According to r2SCAN0, SnNb2C MAX phase has a formation energy of -0.6 eV per atom.
According to B3LYP, B1 CaTe (using the r2SCAN-rVV10 relaxed structure) has a calculated least direct gap of 3.99 eV.